Within PBEsol, the (0 0 1) surface of RuRh₂ (I4/mmm) (film thickness 5.7 Å) is found to have a γ_surf of 2.65 J/m^2.

Within LDA, ZrV₇C₄S₄ (Cmc2₁) (dopants on mutually distant sites) (remark: doubtful: it includes the strain energy of another functional's geometry) is found to have a pair interaction energy E_int (negative values indicate attraction) of -0.044 eV.

Within r2SCAN, a neutral H interstitial in KAcCl4 (P4/mmm) (24-atom cell) (remark: doubtful) is found to have a largest local spin magnetic moment μ_spin of 0.884 Bohr magnetons.

Within SevenNet-0 (machine-learned potential), P substituting for N (site 1 of 6) in YSc3In2N6 (P3m1) (1 in 24) is found to have a ΔE_sub of 2.27 eV.

Neutral C in an interstitial position (Cᵢ) in CaPt₆B₂ (P3̄1m) (cell size N_atoms = 27) was studied in r²SCAN+SOC, where its N(E) within ~0.4 eV of EF equals 0.257 states/eV per atom.

Within PBEsol, a Mo atom occupying a Ta lattice site (Mo(Ta)) in Ta₄V₃Rh (P4/mmm) (1/16 substitution) is found to have a N(E) within ~0.4 eV of EF of 1.030 states/eV per atom.

Within r2SCAN, a Bi atom occupying a Sn lattice site (Bi(Sn)) (next to 3 Ge and 1 Si) in Sn₂Ge₇Si₃ (Cm) (1/6 substitution) is found to have a length of lattice vector a of 15.20 Å, a unit-cell edge length b of 4.088 Å, a unit-cell edge length c of 9.718 Å, a mean dopant–neighbour distance over the 4 closest atoms of 2.680 Å and a relative variation of the volume per atom of 1.095 %.

Within r2SCAN, a N atom occupying a C lattice site (N(C)) in Y₅C (R3̄m) (1/4 substitution) is found to have a N(E) within ~0.4 eV of EF of 1.132 states/eV per atom.

Within HISS, an isolated sheet of LiTlCl₄ (C2/m) (2 monolayers) is found to have an ionisation energy of 9.42 eV.

The (1 0 0) surface of uranium oxysulphide (P4/nmm) (film thickness 3.7 Å) was studied in PBEsol (remark: doubtful), where its E_vac − EF equals 4.35 eV.

The neutral Hf vacancy (V(Hf)) (site 1 of 2) in Hf₄Nb₂Al₃C₃ (C2/c) (supercell size: 24 atoms, reference: pure elements) was studied in PBEsol, where its E_f equals 5.26 eV.

The neutral Sn vacancy (V(Sn)) (8-fold site) in NbSn₅ (Pmma) (cell size N_atoms = 24) was studied in r2SCAN, where its average outward displacement of the defect's nearest neighbors equals -0.185 Å and its maximum host-atom displacement equals 0.689 Å.

A Sn atom occupying a Co lattice site (Sn(Co)) in gamma′-TiCo₃ (1/24 substitution) was studied in SevenNet-0 (machine-learned potential), where its ΔE_sub equals 0.08 eV.

Within r2SCAN, the (100) surface of CaRhIrSn2 (P4/nmm) (8.8 Å film) is found to have a N(E) within ~0.2 eV of EF of 0.470 states/eV per atom.

The neutral Ag vacancy (V(Ag)) (site 1 of 2) in FeAg₂ZnO₄ (P2/m) (supercell size: 32 atoms, reference: pure elements) was studied in HSE06 (remark: doubtful: it includes the strain energy of another functional's geometry), where its E_f equals 2.10 eV.

Within HSE06, Hf2Zn (I4/mmm) is found to have a N(E) within ~0.2 eV of EF of 0.538 states/eV per atom and an average band velocity magnitude at EF of 4.933 10⁵ m/s.